First-principles data

formula & system & theory & remark & segregation energy from the film's middle (negative if favorable) [eV per Hf] \\
\hline
freestanding (001)-oriented ZrO2 thin film 6 cation layers thick, cut from the ferroelectric orthorhombic Pca2_1 phase & polar c direction, each 53 Å² 1×2 cell carrying 2 OH⁻ on its positive polar surface and as many H⁺ on its negative one, with 1 Hf in place of Zr in the outermost cation plane on the positive side & PBEsol on r2SCAN+rVV10 geometries & the same calculation in r2SCAN+rVV10 missed its lab check & 0.013 \\